Calculated properties

non-crystalline Ti72Al18C10, static configuration from a melt quench
functional: r2SCAN + Kubo-Greenwood on PBEsol geometries
remark: this method missed its lab check on glasses; a learned potential made the glass
residual electrical resistivity ρ_res: 198 μΩ-cm

tantalum nitride (Ta2N) (P-3m1), random distribution of O on the N sublattice, concentration 18% on the nitrogen sublattice, 6.1 per 100 sites overall, frozen ions, orientationally averaged
functional: LDA + Kubo-Greenwood on PBEsol geometries
remark: the extrapolation to zero broadening is over 20% unsure
residual (zero-temperature) resistivity: 19.9 μΩ-cm
residual electrical resistivity normalized by defect concentration: 3.3 μΩ cm per % of sites

Mo3Si (Pm-3n), randomly placed F atoms on Mo sites, 6.2 per 100 lattice sites, or 8% of the Mo sites, atoms at rest, averaged over directions
functional: LDA + Kubo-Greenwood on PBEsol geometries
remark: many defects may have changed form on relaxing
residual (zero-temperature) resistivity: 104 μΩ-cm
residual electrical resistivity normalized by defect concentration: 17 μΩ cm per % of sites

amorphous Ti60Al15N25, melt-quenched, atoms at rest
functional: r2SCAN + Kubo-Greenwood on PBEsol geometries
remark: this method missed its lab check on glasses; a learned potential made the glass
residual electrical resistivity ρ_res: 223 μΩ-cm

CuAl2 (I4/mcm), randomly placed Mo atoms on Al sites, 2.9 per 100 lattice sites, or 4% of the Al sites, atoms at rest, averaged over directions
functional: r2SCAN + Kubo-Greenwood on PBEsol geometries
residual (zero-temperature) resistivity: 51.4 μΩ-cm
residual electrical resistivity normalized by defect concentration: 18 μΩ cm per % of sites

Ni3Al intermetallic (Pm-3m), random vacancies on the Al sublattice, 12.0 defects per 100 total sites or 48% of Al sites, initial moments parallel, no phonons, isotropic average, spin-up and spin-down conductivities summed
functional: PBEsol + Kubo-Greenwood
remark: spin mixing could raise it; any ferromagnetism of this host is weak, and may not be real; the lattice partly rebuilt itself on relaxing; a cell changed shape, which a film might not allow
residual (zero-temperature) resistivity: 47.2 μΩ-cm
residual electrical resistivity normalized by defect concentration: 3.9 μΩ cm per % of sites

Ir (Fm-3m), random distribution of Pd on the Ir sublattice, concentration of 2.9 per 100 host sites, no thermal vibrations, isotropic average
functional: PBEsol + Kubo-Greenwood
remark: spin-orbit coupling, which is left out, would probably raise it
residual (zero-temperature) resistivity: 4.0 μΩ-cm
residual electrical resistivity normalized by defect concentration: 1.4 μΩ cm per % of sites

Mo (Im-3m), random distribution of Br on the Mo sublattice, concentration of 6.0 per 100 host sites, no thermal vibrations, isotropic average
functional: LDA + Kubo-Greenwood on PBEsol geometries
residual (zero-temperature) resistivity: 48.9 μΩ-cm
residual electrical resistivity normalized by defect concentration: 8.2 μΩ cm per % of sites